DFT results

monoclinic HfO₂, C dopant on an O site neighboring a Sr dopant on a Hf site, charge -1, spin 1/2, on the O site with 3 Hf at a mean 2.08 Å, about C1 symmetry, nucleus: Hf with 7 O at 2.05 to 2.21 Å, 3.04 Å from the atom with the most spin by DD-PBE0 on HSE06 geometries => ∫(ρ↑ − ρ↓) dV over the atom's Voronoi cell 0.009 electrons
corundum (Al₂O₃), C dopant on an O site neighboring a Mg dopant on an Al site, charge-state-specific ground-state geometry by DD-r²SCAN (remark: not checked against measurements) => trap level Et − Ev (0/-) 4.26 eV, pressure coefficient of the (0/-1) transition level relative to the valence band maximum 4 meV/GPa, pressure coefficient of the (0/-1) transition level relative to the conduction band, as depth below the CBM 46 meV/GPa
α-quartz SiO2(0001) with 9.7 geminal silanols per nm², after adding 2.8 HCl per nm², one impact of a neutral 25 eV Ar atom, incident along the normal, on a line that passes 1.88 Å from Cl 2.1 Å above the top and 0.48 Å from H 0.6 Å above the top, slab at 0 K, depths below the host's highest atom, negative above it by r²SCAN molecular dynamics (remark: the total energy wasn't well conserved; one trajectory, not a mean) => E_kin of the slab at 39 fs 4.64 eV, E_kin of the slab at 41.3 fs 6.30 eV, E_kin of the slab at 87.5 fs 9.54 eV, E_kin of the slab at 157.7 fs 9.17 eV, E_kin of the slab at 232.4 fs 7.92 eV, E_kin of the slab at 324.6 fs 7.07 eV